Computed values

| Formula | Symmetry | Case | Functional | Remark | E(ε) − E(0) [meV atom⁻¹] |
|---|---|---|---|---|---|
| W2MoSi6 | C222, No. 21 | -1% biaxial strain parallel to (001) | LDA | doubtful: it includes the strain energy of another functional's geometry | 0.025 |